First-principles data

| Crystal | Symmetry | System | Method | Lowest ω_opt(Γ) (< 0 if imaginary) [1/cm] |
|---|---|---|---|---|
| NiAg | R-3m | +1% uniaxial strain along [0001] | PBEsol | 109.2 |